First-principles data

At the r2SCAN molecular dynamics level, the recoil ejection of HfF from the surface of initially clean m-HfO2(-111) carrying 0.8 added HF per nm² (outward-normal kick to the whole HfF group incl. shared ligands, 6 Hf-O and 1 F-Hf bonds to the surface, Hf 1.71 Å below the highest atom, 1.31 nm² cell, 0 K, one trajectory, 16.88 eV recoil, departing fragment = kicked atoms plus ligands that stayed on them, minus any that broke away) (remark: may be off, as the trajectory didn't conserve energy well) shows a sum of the atomic-sphere magnetic moments of the departing fragment at 13.3 fs of 0.00 μ_B, a sum of the atomic-sphere magnetic moments of the departing fragment at 26.8 fs of 0.00 μ_B, a sum of the atomic-sphere magnetic moments of the departing fragment at 43.3 fs of 0.00 μ_B, a sum of the atomic-sphere magnetic moments of the departing fragment at 62.8 fs of 0.00 μ_B, a sum of the atomic-sphere magnetic moments of the departing fragment at 86.8 fs of 0.00 μ_B and a sum of the atomic-sphere magnetic moments of the departing fragment at 119.8 fs of 0.00 μ_B.